{"formula": "MgZn2N2", "sg": "No. 164", "case": "(11-20) surface plane, 6.6 Å thin film", "xc": "LDA", "calculated minimum direct band gap [eV]": 0.860}